First-principles data

Within HSE06 on r2SCAN geometries, an O atom (bonded to 1 Ga and 3 Zn; 3.84 Å from the defect) at an O vacancy holding two H (charge +2; as one H on metal and a hydroxyl; the missing O was bonded to 4 Zn; nearest metals Zn at 1.9 Å, Zn at 2.0 Å, Zn at 2.4 Å, Zn at 2.7 Å and Zn at 3.5 Å) in Ga-Zn-O in the amorphous phase (Ga:Zn at. ratio 1:5) (remark: such values missed their lab check; a learned potential made the glass) is found to have a C_Q(¹⁷O) of 2.57 MHz.
An O atom (bonded to 4 In at 2.11 to 2.49 Å) in amorphous 5:1:3 indium-gallium-zinc oxide (undefected host, quenched structure no. 5) was studied in LAK on r2SCAN geometries (remark: such values missed their lab check; a learned potential made the glass; the sign means little, as η is near 1), where its C_Q(¹⁷O) equals -0.88 MHz.